{"compound": "organosilicate glass (SiCOH) with CH2 as a quarter of its bridges (modelled as Si32C16O48H32)", "system": "reaction Si-C + CH3OH → Si-OCH3 + H-C of one molecule with one Si-C bond, at one 1.86 Å bond picked for a low transition state, with the attacked Si bonded to 3 O and 1 C, and the leaving C to 2 H and 2 Si at angles of 110°, 110° and 112° to the bond", "method": "r2SCAN on r2SCAN+rVV10 geometries", "remark": "not checked against measurements; the glass is a bond-switching model", "energy of the molecular precursor state relative to the gas-phase molecule plus the empty glass [eV]": -0.18}
{"compound": "Ga2O3 in non-crystalline form", "system": "reaction Ga-O + NH3 → Ga-NH2 + H-O of one molecule with one Ga-O bond, single typical site: bond length 1.88 Å, Ga under attack with 4 O neighbors, departing O with 3 Ga neighbors and angles to the bond of 123° and 136°", "method": "PBE0-D3(BJ) on r2SCAN+rVV10 geometries", "remark": "not checked against measurements; a learned potential made the glass; other bonds change too; the search is unsure in glasses with a metal", "energy of the molecular precursor state relative to the gas-phase molecule plus the empty glass [eV]": 0.50}
{"compound": "GeO2 in non-crystalline form", "system": "reaction Ge-O + CH3OH → Ge-OCH3 + H-O of one molecule with one Ge-O bond, one bond selected for low ETS, r = 1.77 Å, CN(attacked Ge) = 4 O, CN(leaving O) = 2 Ge, θ(Ge–O–Ge) = 124°", "method": "r2SCAN+rVV10", "remark": "not checked against measurements; a learned potential made the glass; other bonds change too", "energy of the molecular precursor state relative to the gas-phase molecule plus the empty glass [eV]": -1.05}
{"compound": "As2Se3 in non-crystalline form", "system": "reaction As-As + HCl → As-Cl + H-As of one molecule with one As-As bond, typical homopolar bond of 2.52 Å, target As with 2 Se and 1 As neighbours, departing As with 2 Se and 1 As making 93° and 106° with the bond", "method": "r2SCAN+rVV10", "remark": "not checked against measurements; a learned potential made the glass", "energy of the molecular precursor state relative to the gas-phase molecule plus the empty glass [eV]": -0.26}
{"compound": "organosilicate glass (SiCOH) with one methyl group to three Si (modelled as Si30C10O55H30)", "system": "reaction Si-CH3 + CH3OH → Si-OCH3 + CH4 of one molecule with one Si-CH3 bond, at one 1.83 Å bond picked for a low product, with the attacked Si bonded to 3 O and 1 C, and the leaving C to 3 H and 1 Si at angles of 110°, 111° and 112° to the bond", "method": "r2SCAN on r2SCAN+rVV10 geometries", "remark": "not checked against measurements; the glass is a bond-switching model", "energy of the molecular precursor state relative to the gas-phase molecule plus the empty glass [eV]": -0.16}
{"compound": "amorphous SiOCN containing 11 atomic percent hydrogen (modeled as Si40O40N18C10H14)", "system": "reaction Si-N + HBr → Si-Br + H-N of one molecule with one Si-N bond, at a typical bond of length 1.74 Å, where the Si under attack has 3 O and 1 N neighbors and the departing N has 1 H and 2 Si, at 107° and 139° to the bond", "method": "rev-vdW-DF2 on r2SCAN+rVV10 geometries", "remark": "not checked against measurements; the glass is a bond-switching model", "energy of the molecular precursor state relative to the gas-phase molecule plus the empty glass [eV]": -0.44}
{"compound": "Si2N2O in non-crystalline form", "system": "reaction Si-N + CH3OH → Si-OCH3 + H-N of one molecule with one Si-N bond, a single 1.69 Å bond taken as typical, Si under attack has 1 Si–O and 3 Si–N bonds, leaving N bridges 3 Si with angles of 90° and 156° to the attacked bond", "method": "rev-vdW-DF2 on r2SCAN+rVV10 geometries", "remark": "not checked against measurements; a learned potential made the glass; other bonds change too", "energy of the molecular precursor state relative to the gas-phase molecule plus the empty glass [eV]": 1.74}
{"compound": "amorphous Zn2SiO4", "system": "reaction Si-O + NH3 → Si-NH2 + H-O of one molecule with one Si-O bond, at one 1.65 Å bond picked for a low product, with the attacked Si bonded to 4 O, and the leaving O to 1 Si and 2 Zn at angles of 119° and 123° to the bond", "method": "rev-vdW-DF2 on r2SCAN+rVV10 geometries", "remark": "not checked against measurements; a learned potential made the glass; other bonds change too; the search is unsure in glasses with a metal", "energy of the molecular precursor state relative to the gas-phase molecule plus the empty glass [eV]": 1.50}
{"compound": "Si22C22O33H66 model of organosilicate glass (SiCOH) with a methyl-to-silicon ratio of 1", "system": "reaction Si-O + CH3OH → Si-OCH3 + H-O of one molecule with one Si-O bond, scission of a representative 1.62 Å bond, with 3 O and 1 C around the attacked silicon and 2 Si subtending 132° at the leaving oxygen", "method": "r2SCAN+rVV10", "remark": "not checked against measurements; the glass is a bond-switching model", "energy of the molecular precursor state relative to the gas-phase molecule plus the empty glass [eV]": -0.56}
{"compound": "GeSe2 in non-crystalline form", "system": "reaction Se-Se + H2S → Se-SH + H-Se of one molecule with one Se-Se bond, at one 2.36 Å bond picked as typical, with the attacked Se bonded to 1 Se and 1 Ge, and the leaving Se to 1 Ge and 1 Se at an angle of 98° to the bond", "method": "r2SCAN on r2SCAN+rVV10 geometries", "remark": "not checked against measurements; a learned potential made the glass", "energy of the molecular precursor state relative to the gas-phase molecule plus the empty glass [eV]": 0.08}
{"compound": "BPSG with an atomic ratio B:P:Si = 3:2:14 (modeled as Si28B6P4O75)", "system": "reaction P-O + H2S → P-SH + H-O of one molecule with one P-O bond, one 1.57 Å P–O bond picked for a low transition state and a low product, attacked P bonded to 4 O, leaving O bonded to 1 P and 1 Si at 151° to the bond", "method": "rev-vdW-DF2 on r2SCAN+rVV10 geometries", "remark": "not checked against measurements; the glass is a bond-switching model", "energy of the molecular precursor state relative to the gas-phase molecule plus the empty glass [eV]": -0.27}
{"compound": "La2Si2O7 in non-crystalline form", "system": "reaction Si-O + CH3OH → Si-OCH3 + H-O of one molecule with one Si-O bond, for one 1.62 Å Si–O bond chosen for a low-energy transition state, attacked Si bonded to 4 O, leaving O bonded to 1 Si and 2 La at 85° and 125° to that bond", "method": "rev-vdW-DF2 on r2SCAN+rVV10 geometries", "remark": "not checked against measurements; a learned potential made the glass; other bonds change too; the search is unsure in glasses with a metal", "energy of the molecular precursor state relative to the gas-phase molecule plus the empty glass [eV]": -0.88}
{"compound": "amorphous LaAlO3", "system": "reaction Al-O + H2 → Al-H + H-O of one molecule with one Al-O bond, at one 1.76 Å bond picked for a low transition state, with the attacked Al bonded to 4 O, and the leaving O to 1 Al and 3 La at angles of 84°, 123° and 131° to the bond", "method": "r2SCAN+rVV10", "remark": "not checked against measurements; a learned potential made the glass; other bonds change too; the search is unsure in glasses with a metal", "energy of the molecular precursor state relative to the gas-phase molecule plus the empty glass [eV]": 0.16}
{"compound": "La2Hf2O7 in non-crystalline form", "system": "reaction Hf-O + NH3 → Hf-NH2 + H-O of one molecule with one Hf-O bond, local environment of one typical 2.02 Å bond: 6 O around the attacked Hf, 2 Hf and 1 La around the leaving O, whose remaining bonds make 104° and 138° with that bond", "method": "r2SCAN+rVV10", "remark": "not checked against measurements; a learned potential made the glass; other bonds change too; the search is unsure in glasses with a metal", "energy of the molecular precursor state relative to the gas-phase molecule plus the empty glass [eV]": 1.06}
{"compound": "WO3 in non-crystalline form", "system": "reaction W-O + H2S → W-SH + H-O of one molecule with one W-O bond, at a typical W–O–W linkage of 170°, breaking bond 2.02 Å, target W bonded to 5 O, leaving O to 2 W", "method": "PBE0-D3(BJ) on r2SCAN+rVV10 geometries", "remark": "not checked against measurements; a learned potential made the glass; other bonds change too; its cells are open ones, with large voids; the search is unsure in glasses with a metal", "energy of the molecular precursor state relative to the gas-phase molecule plus the empty glass [eV]": -0.69}
{"compound": "TiSi2O6 in non-crystalline form", "system": "reaction Si-O + NH3 → Si-NH2 + H-O of one molecule with one Si-O bond, at a typical Si–O–Si linkage of 126°, breaking bond 1.63 Å, target Si bonded to 4 O, leaving O to 2 Si", "method": "r2SCAN+rVV10", "remark": "not checked against measurements; a learned potential made the glass; other bonds change too; the search is unsure in glasses with a metal; counted from a lower form of the glass", "energy of the molecular precursor state relative to the gas-phase molecule plus the empty glass [eV]": -0.66}